DFT results

formula & space group & system & method & remark & defect formation energy with EF halfway between the VBM and CBM [eV] & defect charge state q (EF at midgap) [e] \\
\hline
ordered Ga0.875Al0.125As & F-43m, no. 216 & phosphorus on the aluminum site, atomically ordered alloy, each species in equilibrium with its pure elemental phase & r2SCAN with HSE06 band edges & not checked against measurements & 3.05 & 1 \\